First-principles data

amorphous 1:4:1 indium-gallium-zinc oxide, Ga atom (bonded to 4 O; 2.67 Å from the defect) at interstitial H (charge +1; as a hydroxyl; nearest metals Zn at 2.5 Å, Ga at 2.5 Å, Ga at 2.6 Å, Zn at 2.6 Å and Ga at 2.7 Å) | LAK on r2SCAN geometries (remark: such values missed their lab check; a learned potential made the glass) | quadrupole coupling C_Q of ⁷¹Ga: 7.1 MHz